Simulation summary

Crystal & Case & Theory & Remark & Result \\
\hline
amorphous mixed oxide of indium, gallium and zinc in the atomic proportions 1:3:2 & O atom (bonded to 1 In, 1 Ga and 1 Zn; 3.36 Å from the defect) at interstitial H (charge -1; as H on metal; nearest metals Ga at 1.6 Å, Zn at 2.0 Å, Ga at 2.6 Å, Ga at 2.9 Å and Ga at 3.0 Å) & HSE06 on r²SCAN geometries & such values missed their lab check; a learned potential made the glass; usually not the lowest form at this charge & quadrupole coupling C_Q of ¹⁷O 4.97 MHz \\
amorphous In-Zn-O with In:Zn = 1:3 & O atom (bonded to 4 Zn; 2.96 Å from the defect) at interstitial H (charge -1; as H on metal; nearest metals Zn at 1.7 Å, Zn at 1.8 Å, Zn at 2.5 Å, Zn at 2.6 Å and Zn at 3.0 Å) & HSE06 on r²SCAN geometries & such values missed their lab check; a learned potential made the glass; usually not the lowest form at this charge; includes a lasting rearrangement of the glass & quadrupole coupling C_Q of ¹⁷O -3.85 MHz \\
amorphous In-Ga-Zn oxide (In:Ga:Zn = 10:1:1) & O atom (bonded to 3 In and 1 Ga; to 2 In and 1 Ga without the defect; 2.93 Å from the defect) at interstitial H (charge -1; as H on metal; nearest metals In at 1.8 Å, In at 1.9 Å, Ga at 3.1 Å, Ga at 3.3 Å and In at 3.3 Å) & LAK on r²SCAN geometries & such values missed their lab check; a learned potential made the glass; usually not the lowest form at this charge; includes a lasting rearrangement of the glass & quadrupole coupling C_Q of ¹⁷O 3.04 MHz \\
non-crystalline InGaZnO4 & O atom (bonded to 1 In, 1 Ga and 2 Zn; 2.80 Å from the defect) at an O vacancy holding two H (charge +2; as one H on metal and a hydroxyl; the missing O was bonded to 3 In and 1 Zn; nearest metals In at 2.0 Å, In at 2.3 Å, In at 2.4 Å, Zn at 2.4 Å and Zn at 3.0 Å) & HSE06 on r²SCAN geometries & such values missed their lab check; a learned potential made the glass & quadrupole coupling C_Q of ¹⁷O 3.33 MHz \\
amorphous In-Ga oxide (In:Ga = 2:1) & O atom (bonded to 2 In and 2 Ga at 1.94 to 2.22 Å), defect-free, quenched sample 1 & r²SCAN with semicore states & such values missed their lab check; a learned potential made the glass & quadrupole coupling C_Q of ¹⁷O -2.20 MHz \\
amorphous In2O3 & O atom (bonded to 4 In; 3.83 Å from the defect) at interstitial H (charge -1; as H on metal; nearest metals In at 1.8 Å, In at 2.0 Å, In at 2.2 Å, In at 3.0 Å and In at 3.4 Å) & r²SCAN & such values missed their lab check; a learned potential made the glass; usually not the lowest form at this charge; includes a lasting rearrangement of the glass & quadrupole coupling C_Q of ¹⁷O -2.31 MHz; field-gradient asymmetry η 0.09 \\
amorphous In-Ga-O with In:Ga = 3:1 & O atom (bonded to 3 In and 1 Ga at 1.86 to 2.30 Å), pristine structure from quench run 4 & LAK on r²SCAN geometries & such values missed their lab check; a learned potential made the glass & quadrupole coupling C_Q of ¹⁷O -2.24 MHz \\
amorphous mixed oxide of indium, gallium and zinc in the atomic proportions 3:2:1 & O atom (bonded to 2 In, 1 Ga and 1 Zn; 3.71 Å from the defect) at interstitial H (charge -1; as a hydroxyl; nearest metals Zn at 2.5 Å, Ga at 2.5 Å, In at 2.7 Å, In at 2.8 Å and Ga at 3.0 Å) & HSE06 on r²SCAN geometries & such values missed their lab check; a learned potential made the glass; metals trap two of the electrons, and in HSE06 such forms are almost never as stable as charge +1 & quadrupole coupling C_Q of ¹⁷O -2.81 MHz \\
amorphous In-Ga-Zn oxide (In:Ga:Zn = 2:1:1) & O atom (bonded to 4 In; 3.35 Å from the defect) at an O vacancy (charge 0; the missing O was bonded to 1 In, 1 Ga and 1 Zn; nearest metals Zn at 1.5 Å, Ga at 1.7 Å, In at 2.1 Å, Ga at 2.9 Å and Zn at 3.5 Å) & HSE06 on r²SCAN geometries & such values missed their lab check; a learned potential made the glass & quadrupole coupling C_Q of ¹⁷O -1.05 MHz \\
amorphous In-Ga-Zn oxide (In:Ga:Zn = 1:2:1) & O atom (bonded to 1 In and 3 Ga; to 1 In and 2 Ga without the defect; 2.47 Å from the defect) at interstitial H (charge -1; as H on metal; nearest metals Zn at 1.7 Å, Ga at 1.9 Å, Zn at 2.6 Å, Ga at 2.9 Å and In at 3.0 Å) & r²SCAN & such values missed their lab check; a learned potential made the glass; usually not the lowest form at this charge; includes a lasting rearrangement of the glass & quadrupole coupling C_Q of ¹⁷O 3.62 MHz; field-gradient asymmetry η 0.44 \\
amorphous In-Ga-Zn oxide (In:Ga:Zn = 4:2:3) & O atom (bonded to 2 In and 1 Ga; 3.18 Å from the defect) at interstitial H (charge +1; as a hydroxyl; nearest metals In at 2.7 Å, Ga at 2.7 Å, In at 2.8 Å, In at 2.8 Å and Ga at 3.2 Å) & HSE06 on r²SCAN geometries & such values missed their lab check; a learned potential made the glass; the sign means little, as η is near 1 & quadrupole coupling C_Q of ¹⁷O 3.35 MHz \\
amorphous In-Zn-O with In:Zn = 1:2 & O atom (bonded to 2 In and 3 Zn; 2.81 Å from the defect) at interstitial H (charge -1; as H on metal; nearest metals Zn at 1.5 Å, In at 2.2 Å, Zn at 2.5 Å, In at 2.6 Å and Zn at 2.8 Å) & LAK on r²SCAN geometries & such values missed their lab check; a learned potential made the glass; usually not the lowest form at this charge; includes a lasting rearrangement of the glass & quadrupole coupling C_Q of ¹⁷O 2.53 MHz \\
amorphous mixed oxide of indium, gallium and zinc in the atomic proportions 5:1:6 & O atom (bonded to 2 In and 2 Zn; 3.03 Å from the defect) at an O vacancy holding one H (charge -1; as H on metal; the missing O was bonded to 2 In and 2 Zn; nearest metals Zn at 1.8 Å, In at 2.0 Å, Zn at 2.3 Å, In at 2.7 Å and In at 3.7 Å) & r²SCAN & such values missed their lab check; a learned potential made the glass; it may ionize in a larger cell; metals trap two of the electrons, and in HSE06 such forms are almost never as stable as charge +1 & quadrupole coupling C_Q of ¹⁷O -2.01 MHz; field-gradient asymmetry η 0.53 \\
amorphous In-Ga-O with In:Ga = 1:5 & O atom (bonded to 3 Ga; 2.98 Å from the defect) at an O vacancy (charge 0; the missing O was bonded to 3 Ga; nearest metals Ga at 1.5 Å, Ga at 1.8 Å, Ga at 2.1 Å, Ga at 3.2 Å and Ga at 3.5 Å) & r²SCAN & such values missed their lab check; a learned potential made the glass & quadrupole coupling C_Q of ¹⁷O 7.13 MHz; field-gradient asymmetry η 0.28 \\
amorphous mixed oxide of indium, gallium and zinc in the atomic proportions 5:1:3 & O atom (bonded to 3 In; 3.02 Å from the defect) at interstitial H (charge -1; as H on metal; nearest metals Zn at 1.7 Å, In at 1.7 Å, Zn at 2.5 Å, In at 3.1 Å and In at 3.3 Å) & r²SCAN & such values missed their lab check; a learned potential made the glass; usually not the lowest form at this charge & quadrupole coupling C_Q of ¹⁷O 4.23 MHz; field-gradient asymmetry η 0.50 \\
amorphous In-Ga-Zn oxide (In:Ga:Zn = 2:1:2) & O atom (bonded to 1 In, 1 Ga and 1 Zn at 1.83 to 2.28 Å), defect-free, quenched sample 4 & LAK on r²SCAN geometries & such values missed their lab check; a learned potential made the glass & quadrupole coupling C_Q of ¹⁷O 4.25 MHz \\